C4Cl4S3 (P-1), +1.5% biaxial strain in the (001) plane, other dimensions held / HSE06+D3 / avg. NN distance r_NN: 1.645 Å / min. Cl–1NN distance: 1.682 Å / distance from Cl to its farthest first-shell neighbor: 2.035 Å
Cu3Se2 (#155), constrained to the Pd3Se2 lattice / DFT-r2SCAN / avg. NN distance r_NN: 2.533 Å / mean bond length between the Cu site and its 8 nearest neighbours: 2.676 Å
Rb2WClI2Br3 (#42), +1% [100] uniaxial strain, lateral dimensions fixed / DFT-r2SCAN / avg. NN distance r_NN: 2.821 Å / min. Rb–1NN distance: 3.787 Å / distance from Rb to its farthest first-shell neighbor: 3.910 Å
Sc3Te4 (#220), constrained to the Np3Te4 lattice / DFT-PBEsol / avg. NN distance r_NN: 2.947 Å / mean bond length between the Sc site and its 8 nearest neighbours: 3.174 Å
Ca3BiO6 (R-3), on the lattice of Sr3BiO6 / DFT-r2SCAN / avg. NN distance r_NN: 2.238 Å / mean bond length between the Ca site and its 6 nearest neighbours: 2.474 Å
Fe2Mn3Pt (#164), (0001) biaxial strain, ε_∥ = -3.6%, ε_⊥ = 0 / DFT-PBEsol / avg. NN distance r_NN: 2.396 Å / min. Pt–1NN distance: 2.470 Å / distance from Pt to its farthest first-shell neighbor: 2.521 Å
WIr2 (#12), constrained to the WCo2 lattice / DFT-r2SCAN / avg. NN distance r_NN: 2.532 Å / mean bond length between the Ir site and its 12 nearest neighbours: 2.560 Å
Sc2AuGa3 (#156), shear strain of +3.6% between the [0001] and [11-20] directions / DFT-r2SCAN / avg. NN distance r_NN: 2.638 Å / min. Ga–1NN distance: 2.552 Å / distance from Ga to its farthest first-shell neighbor: 3.299 Å
ordered Mg0.6Hg0.4Se0.2Te0.8 (#160), (0001) biaxial strain, ε_∥ = +2%, ε_⊥ = 0 / DFT-HSE06 / avg. NN distance r_NN: 2.795 Å / min. Mg–1NN distance: 2.740 Å / distance from Mg to its farthest first-shell neighbor: 2.835 Å
Ba2ZnSeO6 (#166), constrained to the Ba2ZnTeO6 lattice / DFT-HSE06 / avg. NN distance r_NN: 2.075 Å / mean bond length between the Se site and its 6 nearest neighbours: 1.824 Å
Re6CoNi (#187), constrained to the Cu6CoNi lattice / DFT-r2SCAN / avg. NN distance r_NN: 2.455 Å / mean bond length between the Re site and its 12 nearest neighbours: 2.533 Å
Ni3Si (Pm-3m), +2.4% shear strain between [110] and [001] / DFT-r2SCAN / avg. NN distance r_NN: 2.429 Å / min. Si–1NN distance: 2.429 Å / distance from Si to its farthest first-shell neighbor: 2.471 Å
YGeTaO6 (#149), (0001) biaxial strain, ε_∥ = -3%, ε_⊥ = 0 / DFT-r2SCAN / avg. NN distance r_NN: 1.924 Å / min. O–1NN distance: 1.872 Å / distance from O to its farthest first-shell neighbor: 1.963 Å
Ba2Sr4N3H3 (#12), (010) biaxial strain, ε_∥ = +1.5%, ε_⊥ = 0 / DFT-HSE06 / avg. NN distance r_NN: 2.645 Å / min. N–1NN distance: 2.555 Å / distance from N to its farthest first-shell neighbor: 2.705 Å
HgCd3S3Te (P3m1), on the lattice of HgZn3S3Te / DFT-r2SCAN / avg. NN distance r_NN: 2.445 Å / mean bond length between the Cd site and its 4 nearest neighbours: 2.495 Å
HfNbTaTiC4 (P-1), -2.4% biaxial strain in the (100) plane, other dimensions held / DFT-r2SCAN / avg. NN distance r_NN: 2.184 Å / min. Hf–1NN distance: 2.232 Å / distance from Hf to its farthest first-shell neighbor: 2.247 Å
Au3CuInBi (P3m1), on the lattice of Ni3CuInBi / DFT-PBEsol / avg. NN distance r_NN: 2.559 Å / average Au-site bond length (first coordination sphere): 2.792 Å
MnPd5Bi (#123), two-up, one-down spin sequence / DFT-PBEsol / avg. NN distance r_NN: 2.725 Å
Li2MnGeSe4 (#121), 120-degree spiral spin configuration / DFT-PBEsol / avg. NN distance r_NN: 2.423 Å
CaS2C2O6F6 (#148), +2.4% isotropic strain within the (0001) plane / r2SCAN+D3(BJ) / avg. NN distance r_NN: 1.449 Å / min. F–1NN distance: 1.341 Å / distance from F to its farthest first-shell neighbor: 1.341 Å / strain along the (0001) plane normal: -1.358 %
Ag3AuCd2O8 (#2), (010) biaxial strain, ε_∥ = -3.6%, ε_⊥ = 0 / DFT-r2SCAN / avg. NN distance r_NN: 2.028 Å / min. Ag–1NN distance: 1.974 Å / distance from Ag to its farthest first-shell neighbor: 1.988 Å
rhombohedral Bi (R-3m), +2.25% shear strain between [1-100] and [11-20] / DFT-r2SCAN / avg. NN distance r_NN: 3.070 Å / min. Bi–1NN distance: 3.070 Å / distance from Bi to its farthest first-shell neighbor: 3.662 Å
Mn2Ir5Rh5 (#47), shear strain of +3% between the [010] and [100] directions / DFT-PBEsol / avg. NN distance r_NN: 2.635 Å / min. Mn–1NN distance: 2.635 Å / distance from Mn to its farthest first-shell neighbor: 2.715 Å
Sc3CoAg2 (#123), (001) biaxial strain, ε_∥ = +2.25%, ε_⊥ = 0 / DFT-PBEsol / avg. NN distance r_NN: 2.852 Å / min. Co–1NN distance: 2.747 Å / distance from Co to its farthest first-shell neighbor: 2.747 Å